Simulation summary

Compound, System, Method, Remark, "Eb,p (classical, CC diagram, q = +1 before capture) [eV]", Marcus barrier for hole capture in charge state +1 [eV]
baddeleyite-type hafnium oxide, "Li substitutional on Hf (LiHf), net spin 3 μB at charge +2 and 2 μB at charge +1", DD-r2SCAN, "the same atoms are lower as another defect; the spin is unsure; the host also self-traps holes; from an extrapolated curve; such barriers missed their lab check, and real ones can be far lower", 0.04, 0.05